Simulation summary

PBE0-D3(BJ)/SMD//B3LYP-D4 with 12 explicit outer waters run on displacement of one H2O from [Au(C2H3O2)(H2O)3]²⁺(aq) by C2H3O2⁻(aq) to form [Au(C2H3O2)2(H2O)2]⁺(aq), ligand, in any protonation state: acetate (remark: the same calculation in ωB97M-V/SMD missed its lab check; the method's mean absolute error on like measurements is 3.3 log units) finished: log10 of the stability constant at 25 °C = 5.5
ωB97M-V/C-PCM//B3LYP-D4 with no outer waters run on displacement of one H2O from [Ba(H2O)9]²⁺(aq) by HO2⁻(aq) to form [Ba(HO2)(H2O)8]⁺(aq), ligand, in any protonation state: peroxide (remark: the same calculation in ωB97M-V/SMD missed its lab check) finished: log10 of the stability constant at 25 °C = 9.7
PBE0-D3(BJ)/SMD//B3LYP-D4 with no outer waters run on aqueous-phase process [Au(HSO4)(OH)(H2O)2]⁺ + SO4²⁻ → [Au(SO4)2(H2O)2]⁻ + H2O, ligand, in any protonation state: sulfate (remark: the same calculation in ωB97M-V/SMD missed its lab check; the method's mean absolute error on like measurements is 10.0 log units) finished: log10 of the stability constant at 25 °C = 20.1
ωB97M-V/SMD//B3LYP-D4 with 12 explicit outer waters run on complexation reaction [Mo(H2O)6]³⁺ + C2O4²⁻ = [Mo(C2O4)(H2O)4]⁺ + 2 H2O in water, ligand, in any protonation state: oxalate (remark: this method missed its lab check; the method's mean absolute error on like measurements is 2.5 log units) finished: log10 of the stability constant at 25 °C = 11.0, ΔrG⦵(25 °C) = -62.6 kJ/mol
r2SCAN-D4/SMD//B3LYP-D4 with no outer waters run on the aqueous equilibrium [Cu(NO3)2(H2O)2]⁻ + NO3⁻ ⇌ [Cu(NO3)3]²⁻ + 2 H2O, ligand, in any protonation state: nitrate (remark: the same calculation in ωB97M-V/SMD missed its lab check; the method's mean absolute error on like measurements is 10.1 log units) finished: log10 of the stability constant at 25 °C = 1.0